Computed values

PET-OMat-S (machine-learned potential) predicts that TaTiIr10 (space group Pmmm, No. 47) ((001) in-plane biaxial strain of +2%) has an energy relative to the unstrained cell of 17.91 meV/atom and a mean in-plane stress, positive in tension of 9.336 GPa.

SevenNet-0 (machine-learned potential) predicts that Co2Pt2Ni3Al7 (space group P4/mmm, No. 123) ((001) in-plane biaxial strain of -1%) has an energy relative to the unstrained cell of 0.675 meV/atom and a mean in-plane stress, positive in tension of -0.867 GPa.

PET-MAD-S 1.6 (machine-learned potential) predicts that K4Na2SbBi (space group P-6m2, No. 187) (uniaxially strained by -1.2% along [1-100]) has an energy relative to the unstrained cell of 0.489 meV/atom and a uniaxial stress, positive in tension of -0.335 GPa.

GFN1-xTB (tight binding) predicts that 3R-WS2 (uniaxially strained by +0.5% along [1-100]) (remark: doubtful: it relaxed to a cell whose proportions differ from the given one's by over 8%) has an energy relative to the unstrained cell of 0.261 meV/atom and a uniaxial stress, positive in tension of 0.976 GPa.

PET-OMAD-S (machine-learned potential) gives mu-Nb7Ni6 (uniaxially strained by -1% along [1-100]) an energy relative to the unstrained cell of 0.852 meV/atom and a uniaxial stress, positive in tension of -1.917 GPa.

PET-MAD-S 1.6+D3(BJ) (machine-learned potential) predicts that WMoSSe2Te (space group P3m1, No. 156) ((0001) in-plane biaxial strain of -2%) has an energy relative to the unstrained cell of 11.02 meV/atom and a mean in-plane stress, positive in tension of -4.331 GPa.

DFT (PBEsol) gives Cd2HfTiO6 (space group R3, No. 146) (uniaxially strained by +3% along [0001]) an energy relative to the unstrained cell of 4.767 meV/atom and a uniaxial stress, positive in tension of 4.385 GPa.

HSE06 hybrid DFT predicts that TiZnAl (space group P6_3/mmc, No. 194) (under uniaxial strain of +2% in the [1-100] direction, other dimensions fixed) has an energy relative to the unstrained cell of 4.357 meV/atom and a uniaxial stress, positive in tension of 4.413 GPa.

MEAM (force field) gives Cr2Mn (space group C2/m) (-3% biaxial strain in the (010) plane) an energy relative to the unstrained cell of 19.08 meV/atom and a mean in-plane stress, positive in tension of -8.292 GPa.

HSE06 hybrid DFT gives OsRuRh8 (space group P2/m, No. 10) ((100) in-plane biaxial strain of -2%) an energy relative to the unstrained cell of 23.96 meV/atom and a mean in-plane stress, positive in tension of -15.00 GPa.

r2SCAN+SOC gives B2AsBi (space group R3m, No. 160) (uniaxially strained by +2% along [11-20]) an energy relative to the unstrained cell of 4.161 meV/atom and a uniaxial stress, positive in tension of 3.811 GPa.

r2SCAN meta-GGA gives HP3-SiS2 ([110]–[001] shear strain: +3.6%) an energy relative to the unstrained cell of 3.287 meV/atom and a shear stress of 1.310 GPa.

PET-OMat-S (machine-learned potential) predicts that Zr3AlC (space group Pm-3m, No. 221) ((001) in-plane biaxial strain of -1%) has an energy relative to the unstrained cell of 3.278 meV/atom and a mean in-plane stress, positive in tension of -2.869 GPa.

MACE-MPA-0 (machine-learned potential) predicts that Y5NiSe4 (space group I4/m, No. 87) (biaxially strained by +2.4% in the (001) plane, cell otherwise fixed) has an energy relative to the unstrained cell of 12.42 meV/atom and a mean in-plane stress, positive in tension of 3.167 GPa.

PET-OMAD-S (machine-learned potential) gives Ruddlesden-Popper Ba2SnO4 (uniaxially strained by +2% along [110]) an energy relative to the unstrained cell of 2.870 meV/atom and a uniaxial stress, positive in tension of 2.776 GPa.

SevenNet-l3i5 (machine-learned potential) gives BaNiPdP4 (space group I-4m2, No. 119) (uniaxially strained by -0.5% along [100]) an energy relative to the unstrained cell of 0.141 meV/atom and a uniaxial stress, positive in tension of -0.481 GPa.